{"compound": "NiAgCu2In8", "space_group": "C222", "method": "HSE06", "DOS within ~0.4 eV of EF [states/eV per atom]": 0.326}
{"compound": "Ta₂Mo", "space_group": "No. 123", "method": "r2SCAN", "DOS within ~0.4 eV of EF [states/eV per atom]": 0.914}
{"compound": "Ta2Si", "space_group": "I4/mcm", "system": "Cu substituting for Si, 1 in 8", "method": "HSE06", "DOS within ~0.4 eV of EF [states/eV per atom]": 0.431}
{"compound": "Mg₃Y₃PtCuAl", "space_group": "No. 143", "system": "neutral aluminum-on-magnesium antisite, 27-atom host supercell", "method": "r2SCAN", "DOS within ~0.4 eV of EF [states/eV per atom]": 0.606}
{"compound": "NbMo2CrN4", "space_group": "P3m1", "system": "B substituting for N (next to 6 Mo), 1 in 16", "method": "LDA", "DOS within ~0.4 eV of EF [states/eV per atom]": 0.488}
{"compound": "Nb3Te2", "space_group": "Fmmm", "method": "r2SCAN+D3(BJ)", "DOS within ~0.4 eV of EF [states/eV per atom]": 0.519}
{"compound": "Ti₂NbIn", "space_group": "No. 225", "system": "substitutional zinc on the indium site, 1 out of 8", "method": "HSE06", "DOS within ~0.4 eV of EF [states/eV per atom]": 0.732}
{"compound": "BaIr₂B₂", "space_group": "No. 139", "system": "substitutional chlorine on the boron site, 1 out of 10", "method": "r2SCAN", "DOS within ~0.4 eV of EF [states/eV per atom]": 0.280}
{"compound": "ordered W₀.₇₅Mo₀.₂₅Ge₀.₂₅Si₁.₇₅", "space_group": "No. 44", "system": "substitutional niobium on the tungsten site (next to 1 Ge and 9 Si), 1 out of 9", "method": "r2SCAN+SOC", "DOS within ~0.4 eV of EF [states/eV per atom]": 0.172}
{"compound": "MoNi₃", "space_group": "No. 194", "system": "substitutional tungsten on the molybdenum site, 1 out of 6", "method": "HSE06", "DOS within ~0.4 eV of EF [states/eV per atom]": 0.650}
{"compound": "Ga₂Al₃N₄P", "space_group": "No. 160", "system": "substitutional arsenic on the nitrogen site (site 3 of 4), 1 out of 12", "method": "optB88-vdW", "DOS within ~0.4 eV of EF [states/eV per atom]": 0.060}
{"compound": "MnNi₃Zn₂", "space_group": "No. 164", "method": "SOGGA", "DOS within ~0.4 eV of EF [states/eV per atom]": 0.556, "degree of spin polarisation around EF [%]": -17.80, "largest single-site spin moment (m_max) [Bohr magnetons]": 3.269}
{"compound": "ZrNi3Zn2", "space_group": "P-3m1", "system": "In substituting for Zn (next to 8 Ni), 6.25% In", "method": "HSE06", "DOS within ~0.4 eV of EF [states/eV per atom]": 0.486}
{"compound": "Zr₅CoSb₃", "space_group": "No. 193", "method": "HSE06", "DOS within ~0.4 eV of EF [states/eV per atom]": 0.530}
{"compound": "AlB2-type niobium diboride", "space_group": "No. 191", "method": "SCAN", "DOS within ~0.4 eV of EF [states/eV per atom]": 0.313}
{"compound": "CuSiP₂", "space_group": "No. 122", "method": "MS1", "DOS within ~0.4 eV of EF [states/eV per atom]": 0.496}
{"compound": "Ni₅GaBi", "space_group": "No. 123", "system": "substitutional tin on the bismuth site, 1 out of 4", "method": "rVV10", "DOS within ~0.4 eV of EF [states/eV per atom]": 0.778}
{"compound": "Ag₂Cu₃NiSn₂", "space_group": "No. 25", "system": "neutral nickel-on-silver antisite, 32-atom host supercell", "method": "PBEsol", "DOS within ~0.4 eV of EF [states/eV per atom]": 0.394}
{"compound": "Hf₂VPtSe₆Te₂", "space_group": "No. 6", "method": "mTASK", "DOS within ~0.4 eV of EF [states/eV per atom]": 0.289, "degree of spin polarisation around EF [%]": 45.35, "largest single-site spin moment (m_max) [Bohr magnetons]": 2.052}
{"compound": "Hf₅Ti₂C₇", "space_group": "No. 12", "method": "HSE12s", "DOS within ~0.4 eV of EF [states/eV per atom]": 0.101}
{"compound": "ScPt₉Sn₂", "space_group": "No. 123", "system": "neutral scandium-on-tin antisite, 24-atom host supercell", "method": "HSE06", "DOS within ~0.4 eV of EF [states/eV per atom]": 0.413}
{"compound": "CrZn6", "space_group": "I4/mmm", "system": "Li substituting for Zn (site 1 of 2), 1 in 24", "method": "HSE06", "DOS within ~0.4 eV of EF [states/eV per atom]": 0.293, "degree of spin polarisation around EF [%]": -1.32, "total magnetic moment per cell [Bohr magnetons]": 0.181, "largest single-site spin moment (m_max) [Bohr magnetons]": 3.731}
{"compound": "Mg₃TaIr₄", "space_group": "No. 123", "system": "neutral magnesium monovacancy (site 1 of 3), 32-atom host supercell", "method": "OFR2", "DOS within ~0.4 eV of EF [states/eV per atom]": 0.346}
{"compound": "Sn3Si5Ge8", "space_group": "Pm", "system": "Ga substituting for Sn (site 1 of 3), 1 in 6", "method": "PBEsol", "DOS within ~0.4 eV of EF [states/eV per atom]": 0.112}